- hydroxylated monoclinic HfO2 (-111) facet with 2.3 terminal OH and 2.3 μ-OH groups per nm², Si atom (bonded to 3 H and Si) of intact adsorbed Si2H6, 0.76 nm⁻² coverage: PBEsol ΔSCF on r2SCAN+rVV10 geometries (remark: its lab check passed, but had no case like this) Si 2p3/2 XPS binding energy referred to the vacuum level of the surface before adsorption and calibrated to a single measured peak 104.74 eV
- (110)-oriented silicon with hydrogen surface termination outside the reaction site, band of the twist of SiH2 bonded to Cl and Si (one mode per cell) at the reacting site after the step SiH2Cl2(g) → SiH2Cl* + Cl* (at two bonded surface atoms (bare Si and bare Si)), simulation cell of 1.3 nm²: rev-vdW-DF2 (remark: not checked against measurements; the product may have lower forms) IIR per cell (E ⊥ surface) 1.1 km/mol
- the reaction CH2CCCHCHC* → CHCCCHCHC* + H* on Ni/Si-terminated NiSi(111): rev-vdW-DF2 (remark: this method missed its lab check) intrinsic activation energy of the surface step, from the adsorbed reactant 1.49 eV
- rhombohedral LaAlO3 (R-3c), Cu migration by the interstitial mechanism, path: the lowest for long-range travel, charge +2: DFT-HSE06 (remark: rough, as the host's stress is far from linear; the supercell may bias an open shell's anisotropy; depends on the cell's size; not checked against measurements) dE_m/dε for in-plane biaxial strain, (001) plane (ε > 0 in tension) -254 meV/%, lowest (signed) strain coefficient of the migration energy among orientations, under uniaxial tension along [100] -370 meV/%, max. dE_m/dε over orientations (uniaxial stress ∥ [100], tensile ε > 0) 101 meV/%
- gas-phase reaction InMe3(NMe3) → InMe3 + NMe3: r2SCAN-D4//PBE0-D3(BJ) (remark: this method missed its lab check) bond dissociation enthalpy (BDE) at 298 K 79.2 kJ mol⁻¹
- a Si dangling bond (backed by three Si) near the interface of HfSiO4 on Si(001), 0.5 Å into the Si from interface 2, the lower (001) face of Si against HfSiO4, total charge 0, reaction: Si• + H2 → Si-H + H: r2SCAN + harmonic transition-state theory (remark: one path at one site in one model; the released atom ends up bonded, not free; an end point may not be fully relaxed; more than one step, with one saddle converged; only H's modes are counted; no tunnelling; the same calculation in HSE06 missed its lab check) forward kinetic isotope effect, kH/kD, at 125 °C 4.7, forward kinetic isotope effect, kH/kD, at 400 °C 2.8
- gas-phase dissociative ionization e⁻ + SiCl3(OSiMe3) → SiCl3 + OSiMe3⁺ (rearranged) + 2 e⁻: ωB97M-V//ωB97X-D3(BJ) (remark: not checked against measurements) thermochemical threshold at 0 K 11.87 eV
- amorphous SiO2 with 4.1 OH per nm², reaction [C8H11O2Si]* + Ru(tmm)(CO)3 → [C8H11O2Si]Ru(tmm)(CO)2* + CO (Ru(tmm)(CO)3 = tricarbonyl(trimethylenemethane)ruthenium) at a full inhibitor layer of trimethoxy(phenyl)silane (bound by SiPh(OMe)3 + H* → SiC8H11O2* + CH4O; 2.1 per nm²), less one molecule per cell,, 1.45 nm² cell: ωB97M-V//r2SCAN+rVV10 (remark: not checked against measurements; one patch of a glass that a learned potential made; the reference layer relaxed to a lower form; the slab has a lower form) reaction energy from the separated reactants to the adsorbed products 1.07 eV
- tetragonal (P42/nmc) Hf0.25Zr0.75O2 with Gd on 12.5% of the cation sites and compensating vacancies on 3.12% of the O sites, stress-free, one quasi-random Zr21Hf7Gd4O62 cell: r2SCAN+rVV10 (remark: the tetragonal cell is distorted, and is tetragonal only on average) effective number of nearest neighbors of Gd 7.8, average first-shell bond length of Gd 2.362 Å, effective number of nearest neighbors of Zr 6.7, average first-shell bond length of Zr 2.153 Å, effective number of nearest neighbors of Hf 6.6, average first-shell bond length of Hf 2.133 Å
- amorphous InGaZnO4, Zn atom (neighbours O at 1.89, 1.91, 1.99 and 2.14 Å; nearest metal Zn at 2.83 Å; 2.48 Å from the defect) at an O vacancy (charge +2; the missing O was bonded to 1 In and 2 Zn; nearest metals In at 2.2 Å, Zn at 2.4 Å, Zn at 2.5 Å, Ga at 2.7 Å and Ga at 2.8 Å): DFT-r2SCAN (remark: not checked against measurements; a learned potential made the glass; without the cell's charged background, about 0.2 eV higher per unit of positive charge; with the core hole its sign may differ) initial-state Zn 1s binding energy relative to the average for zinc in the defect-free film 0.29 eV, initial-state chemical shift of the Zn 1s XPS binding energy from the same atom's defect-free value 0.70 eV
- reaction Si(CH3)(N(C(CH3)(NCH(CH3)2))(CH(CH3)2))* → iPr-amd* + SiCH3* on Cu(111), iPr-amd: N,N'-diisopropylacetamidinate: harmonic transition-state theory on optB88-vdW//rev-vdW-DF2 (remark: the same calculation in rev-vdW-DF2 missed its lab check on barriers) log10(kf/s⁻¹) at 200 °C 6.6, log10(kf/s⁻¹) at 300 °C 7.5, log10(kf/s⁻¹) at 400 °C 8.2, base-10 logarithm of the per-site reverse rate constant in s⁻¹ at 300 °C and unit coverages 9.0
- hydroxylated α-Al2O3(0001) surface with 15.3 bridging OH groups per nm², Zn atom (in C2H5Zn; bonded to C, and to 3 O of the surface) of the adsorbed product of the step O-H* + ZnEt2 → O-ZnEt* + C2H6, 0.73 nm⁻² coverage: r2SCAN ΔSCF on r2SCAN+rVV10 geometries (remark: its lab check passed, but had no case like this; its calibration, in a metal, may not carry over; the product may have lower forms) Zn 2p3/2 XPS binding energy referred to the vacuum level of the surface before adsorption and calibrated to a single measured peak 1025.62 eV
- gaseous AlH2(NH3), name: amminedihydridoaluminium: B2GP-PLYP-D3(BJ)//ωB97X-D3(BJ) (remark: not checked against measurements) IE_v 6.37 eV, IE_ad 5.45 eV, adiabatic EA with the anion optimized to a complex of weakly interacting fragments 0.19 eV, VDE of the anion (dissociated into weakly bound fragments) 1.42 eV
- the aqueous equilibrium [TeOF(OH)4]⁻ + HF ⇌ [TeOF2(OH)3]⁻ + H2O: ωB97M-V/SMD//B3LYP-D4 with 12 explicit outer waters (remark: not checked against measurements, and ωB97M-V/SMD's mean absolute error on binding constants is 1.8 log units) log_10 K (25 °C) -0.2, standard reaction Gibbs energy at 25 °C 1.0 kJ mol⁻¹
- gaseous HfCl3(NC4H8)⁻, doublet, anion of: trichloro(pyrrolidino)hafnium: ωB97X-D3(BJ) θ_max(Cl–Hf–N) 137 degrees
- amorphous In-Ga-O with In:Ga = 3:1, O atom (bonded to 2 In and 1 Ga; to 3 In and 1 Ga without the defect; 3.07 Å from the defect) at an O vacancy holding one H (charge -1; as H on metal; the missing O was bonded to 2 In and 1 Ga; nearest metals In at 2.0 Å, In at 2.0 Å, In at 3.4 Å, In at 3.4 Å and In at 3.5 Å): HSE06 on r2SCAN geometries (remark: such values missed their lab check; a learned potential made the glass; metals trap two of the electrons, and in HSE06 such forms are almost never as stable as charge +1) C_Q (e²qQ/h) of ¹⁷O 4.43 MHz